Calculated properties

formula, symmetry, case, functional, electron affinity [eV]
GaNbC2, P63mc, "(10-10) surface, 11.9 Å film", PBE, 3.41
BaSeS, Cc, "(010) surface plane, d_slab = 9.9 Å", PBE+D3, 3.26